Task: estimate the SevenNet-0 (machine-learned potential) result for a neutral Te-on-Ga antisite (TeGa) (site 2 of 2) in defect chalcopyrite CdGa₂Te₄ (space group I4̄) (35-atom cell, from the pure elements).
Answer: E_f 1.3 eV

Task: estimate the GGA-PBEsol result for a neutral vacancy on the O sublattice (VO) (next to 1 Hf, 1 Sn and 1 Ti) in Hf₂O₈SnTi (space group Immm) (24-atom cell, from the pure elements).
Answer: E_f 3.9 eV